DFT results

Within optB88-vdW//rev-vdW-DF2, the reaction MoH2Cp2(g) + 4 CH3CH2OH(g) → Mo(s) + 4 CH3CHO(g) + 5 C2H4(g) (remark: this method missed its lab check, putting depositions too far uphill) is found to have a ΔE_el for the reaction of 3.16 eV, a Δ_rG at 200 °C, p_i = 1 bar for every gas of -0.69 eV, a Δ_rG at 300 °C, p_i = 1 bar for every gas of -1.40 eV and a Δ_rG at 400 °C, p_i = 1 bar for every gas of -2.10 eV.
Within harmonic transition-state theory on optB88-vdW//rev-vdW-DF2, H abstraction from SiH2N(C(CH3)(NCH3))(CH3)* by the Si-terminated CoSi2(111) surface to give SiHN(C(CH3)(NCH3))(CH3)* and H* (remark: the same calculation in rev-vdW-DF2 missed its lab check on barriers) is found to have a log10(k_1/s⁻¹), forward step, T = 200 °C of 4.9, a log10(k_1/s⁻¹), forward step, T = 300 °C of 6.2, a log10(k_1/s⁻¹), forward step, T = 400 °C of 7.1 and a log10 of the reverse rate constant in s⁻¹ at 300 °C, per site at unit coverages of 6.3.
Within HSE06 + one-dimensional multiphonon theory, the V_C-Ga_Si associate in 4H-SiC (h site of Si, k site of C, net magnetization 1 μB in the 0 charge state and 0 μB in the -1 charge state, 0 charge state in a metastable structure) (remark: other routes probably dominate; such values missed their lab check badly, and real capture can be far faster) is found to have a hole capture cross section by direct multiphonon emission at 300 K for the defect in charge state -1 of 3.4e-24 cm², a hole capture cross section by direct multiphonon emission at 450 K for the defect in charge state -1 of 2.1e-23 cm², a hole trapping coefficient at 300 K via direct multiphonon emission, trap charge state -1 prior to capture of 3.1e-17 cm³/s and an E_a of the hole-capture cross-section σ_p(T) around 300 K (initial charge state q = -1) of 0.09 eV.
The reaction Pb* + 2 F* + Al(CH3)3(g) → Pb vacancy + PbF(CH3)(g) + AlF(CH3)2(g) at a top Pb atom (originally bonded to 7 F) on β-PbF2(111) (1.35 nm² cell) was studied in ωB97M-V//r²SCAN+rVV10 (remark: r2SCAN+rVV10 missed its lab check on which materials etch; the vacancy's form may be peculiar to r2SCAN+rVV10), where its overall reaction energy, normalised to the number of atoms removed equals 2.28 eV.
A C atom (in C6H18N3Ti; bonded to 3 H and N; one of 6 alike) of reacted Ti(NMe2)4 (split into C6H18N3Ti (on O and Zn) and C2H6N (on Ga)) on bare a-InGaZnO4 (adsorbed at an areal density of 0.86/nm²) was studied in r²SCAN ΔSCF on r²SCAN+rVV10 geometries (remark: its lab check passed, but had no case like this; one small patch, and a learned potential made the glass; other products may be lower), where its carbon 1s ionisation energy referred to the adsorbate-free surface's vacuum level after calibration against a single measured line equals 291.83 eV.
A C atom (bonded to H and 2 C, and to Ru of the surface) of intact adsorbed Pt(MeCp)Me3 on Ru(0001)-(2×2) with 0.25 ML of O in hcp sites (adsorbed at an areal density of 0.99/nm²) was studied in PBEsol ΔSCF on r²SCAN+rVV10 geometries (remark: not checked against measurements; partly dissociated, with a bond stretched by over 18%), where its core-level C 1s binding-energy shift (relative to C bonded to H, 2 C and Pt in gaseous Pt(MeCp)Me3, 1.41, 1.43 and 2.33 Å from its heavy neighbours, after adding the adsorbate-free surface's work function) equals -1.52 eV.
Within DFT-LDA, antipolar orthorhombic (Pbca) ZrO2 with Gd on 3.12% of the cation sites, Sc on 3.12% of the cation sites and compensating vacancies on 1.56% of the O sites (stress-free, one quasi-random Zr30GdScO63 cell) (remark: not checked against measurements) is found to have a short lattice constant of the pseudocubic cell of 4.994 Å, a b_pc (a_pc ≤ b_pc ≤ c_pc) of 5.051 Å and a longest pseudocubic lattice constant of 5.212 Å.
Within r²SCAN + harmonic transition-state theory, a Si dangling bond (backed by three O) near the interface of SiO2 on the polar faces of 4H-SiC (4.6 Å into the amorphous SiO2 from interface 1, the Si face, (0001), of 4H-SiC against SiO2, total charge 0, reaction: Si• + HF → Si-F + H) (remark: one path at one site in one model; the released atom ends up bonded, not free; an end point may not be fully relaxed; more than one step, with one saddle converged; only H's modes are counted; no tunnelling; not checked against measurements) is found to have a kinetic isotope effect on the reverse rate constant, k_H/k_D, at 125 °C of 2.6 and a kinetic isotope effect on the reverse rate constant, k_H/k_D, at 400 °C of 1.8.
Within r2SCAN meta-GGA, an O atom (bonded to 1 In, 1 Ga and 1 Zn; 2.94 Å from the defect) at an O vacancy holding one H (charge -1; as H on metal; the missing O was bonded to 2 In, 1 Ga and 1 Zn; nearest metals Ga at 1.8 Å, In at 1.9 Å, Zn at 2.6 Å, In at 3.0 Å and Ga at 3.6 Å) in amorphous In-Ga-Zn-O (In:Ga:Zn = 1:3:2) (remark: not checked against measurements; a learned potential made the glass; it may ionize in a larger cell; metals trap two of the electrons, and in HSE06 such forms are almost never as stable as charge +1; without the cell's charged background, about 0.2 eV higher per unit of positive charge; with the core hole its sign may differ) is found to have a ΔE_B(O 1s, initial state) with respect to the pristine-film O average of 0.07 eV and an initial-state ΔBE(O 1s) vs. the same atom without the defect of 0.17 eV.
the silver–tantalum neutral-atom pair in isolation (minimum-energy electronic state among those found) was studied in scalar-relativistic r²SCAN, where its highest occupied molecular orbital (HOMO) energy at r = 1.5 Å equals -3.77 eV, its highest occupied molecular orbital (HOMO) energy at r = 1.6 Å equals -3.70 eV, its highest occupied molecular orbital (HOMO) energy at r = 1.8 Å equals -3.80 eV, its highest occupied molecular orbital (HOMO) energy at r = 2 Å equals -4.08 eV, its highest occupied molecular orbital (HOMO) energy at r = 2.2 Å equals -4.13 eV and its highest occupied molecular orbital (HOMO) energy at r = 2.4 Å equals -4.19 eV.
MgZn2-type CaCd2 (r²SCAN geometry) was studied in HSE06 + Boltzmann transport with a constant mean free path (remark: the same calculation in r2SCAN missed its lab check), where its effective carrier density derived from the magnitude of the averaged Hall coefficient at 295 K equals 0.605 ×10²² cm⁻³ and its μ_H(295 K) per nm of mean free path equals 5.39 cm² V⁻¹ s⁻¹.
Within r2SCAN meta-GGA, rock salt AlN with Sc on 16.7% of the cation sites (stress-free, one quasi-random Al40Sc8N48 cell) (remark: the same calculation in HSE06 missed its lab check) is found to have a calculated VBM–CBM gap (counting any defect levels) of 2.62 eV.
the reaction cyclo[CH2CH2CHCHCH]* → CpH* + H* on Al-terminated Al3Ti(110) was studied in RPBE//rev-vdW-DF2, where its activation barrier relative to the adsorbed reactant equals 1.15 eV.
Within HSE06 on r²SCAN geometries, an In atom (bonded to 6 O; 3.72 Å from the defect) at an O vacancy holding one H (charge -1; as H on metal; the missing O was bonded to 2 In, 1 Ga and 1 Zn; nearest metals Zn at 1.8 Å, In at 1.8 Å, Zn at 2.5 Å, In at 2.7 Å and In at 3.5 Å) in amorphous In-Ga-Zn oxide (In:Ga:Zn = 4:1:1) (remark: such values missed their lab check, which had only other elements; a learned potential made the glass; it may ionize in a larger cell; metals trap two of the electrons, and in HSE06 such forms are almost never as stable as charge +1) is found to have a nuclear quadrupole interaction constant C_Q(¹¹⁵In) of 166 MHz.
Within RPBE + Boltzmann transport with electron-phonon scattering, tetragonal Ti2Cu (space group I4/mmm) (remark: the same calculation in r2SCAN missed its lab check on Hall coefficients for a constant mean free path) is found to have a low-field Hall coefficient R_0 for H ∥ a at T = 295 K of 7.41 ×10⁻¹⁰ m³/C, a low-field ordinary Hall coefficient R_H at 295 K for B ∥ c of 1.05 ×10⁻¹⁰ m³/C, an ordinary Hall effect (OHE) coefficient averaged over orientations at 295 K (weak field, negative for electrons) of 5.29 ×10⁻¹⁰ m³/C and a lattice-scattering-limited Hall mobility at 295 K based on averages over directions of 21 cm² V⁻¹ s⁻¹.
Within a collision-limit estimate on r²SCAN-D4//PBE0-D3(BJ), the gas-phase reaction PtBr4 → PtBr3 + Br (remark: not checked against measurements; the functionals disagree widely; a ground state's spin is unsure) is found to have an upper limit of log10 k∞ (k∞ in s⁻¹) at 200 °C of -3.2, an upper limit of log10 k∞ (k∞ in s⁻¹) at 300 °C of 0.3 and an upper limit of log10 k∞ (k∞ in s⁻¹) at 400 °C of 2.7.